Simulation summary

compound; case; functional; remark; result
the hcp Ru(10-10) / 6.9 Cl atoms per nm² / hcp Ru(10-10) junction; listed from the bottom up, close-packed rows parallel; r²SCAN; "this method missed its lab check; an idealized interface; it has moments that may be an artifact"; work of separation along the weakest cleavage plane 1.78 J/m^2
Si-I; W in an interstitial position, overall spin moment 1 μB when the defect charge is +1, 0 μB when it is 0; HISS; such barriers missed their lab check, and real ones can be far lower; non-radiative hole-capture barrier by Marcus theory, starting from charge state 0 0.58 eV
gas-phase reaction Mo(NEt2)6 → Mo(NHEt)(NEt2)5 + C2H4; -; r2SCAN-D4//PBE0-D3(BJ); "not checked against measurements; a species has a lower, rearranged form"; reaction enthalpy ΔHr at T = 298 K 45.9 kJ mol⁻¹
one additional F atom incorporated in an amorphous Ti35Si22N43 matrix; mean of per-cell values, equilibrium occupation probability of 0.5 for the minimum-energy site, ideal gaseous F2; r²SCAN; "not checked against measurements; the glass itself settled at a site, which makes this unsure; a learned potential made the glass"; "log₁₀(P_gas/1 bar) at T = 25 °C -139.8; log₁₀(P_gas/1 bar) at T = 100 °C -110.1; log₁₀(P_gas/1 bar) at T = 400 °C -57.4"